Calculated properties

Compound	Symmetry	Case	Method	Energy relative to the unstrained structure [meV per atom]	⟨σ∥⟩ (tension positive) [GPa]
RuCo3GeSi3	R3, no. 146	+0.75% (0001) biaxial strain	PET-OMat-S (machine-learned potential)	1.406	2.498